First-principles data

Crystal; Case; Functional; Remark; Result
CH3-terminated amorphous SiO2 (4.1 Si-CH3 nm⁻²); "O atom (in a molecule with no bond to the surface; bonded to C) of intact adsorbed benzaldehyde, coverage 0.69 per nm²"; HSE06 ΔSCF on r2SCAN+rVV10 geometries; "not checked against measurements; one small patch, and a learned potential made the glass; at best metastable, as a reacted form is lower"; core-level O 1s binding-energy shift (relative to O bonded to C in gaseous benzaldehyde) -1.14 eV
gaseous PMe2(SMe)⁻; doublet, anion of: (methanethiolato)dimethylphosphine; ωB97X-D3(BJ); the ion is at best metastable; "r(P-C) (center to ligand) 1.852 Å; distance between P and S 2.804 Å; bond angle ∠(C–P–C) 98 °; smallest C–P–S bond angle 87 °; largest C–P–S bond angle 91 °"